When the reaction OH* + tBuCOOH → O2CtBu* + H2O (tBuCOOH = pivalic acid) on SiOCH model surface of methylated a-SiO2 (2.8 Si-CH3/nm², 1.4 OH/nm²) (1.45 nm² supercell, gas pressure 10 Pa) is calculated with transition-state theory on HSE06-D3(BJ)//r2SCAN+rVV10 (remark: r2SCAN+rVV10 missed its lab check on sticking probabilities; one patch of a glass that a learned potential made; the slab may have a lower form), the Arrhenius activation energy of the reaction from the adsorbed state (250 °C) is 1.06 eV, the log10 of the rate constant of the reaction from the adsorbed state in s⁻¹ (250 °C) is 1.8, the log10 of the reverse rate constant in s⁻¹ (250 °C) is 7.2 and the log10 of the reaction probability per collision (250 °C) is -7.9.